Computed values

formula	symmetry	system	functional	remark	result
MgZn4S3Te2	R3m	(11-20) surface, 4.0 Å film	hybrid DFT (HSE06)	-	theoretical band gap 3.80 eV
In2Cu3Pd4	C2/m	-	OFR2	doubtful: it includes the strain energy of another functional's geometry	formation energy -0.31 eV/atom
ZrCu2S3	-	2D form	DFT-PBEsol	-	ionization energy 5.27 eV
ScGa4Al3N8	Cm	neutral Al vacancy (site 1 of 3), 32-atom cell	r2SCAN+D3(BJ)	doubtful: the cell, or its vacuum, may be too small for this result	net spin moment of the cell 1 μB; largest spin moment on one atom 0.310 μB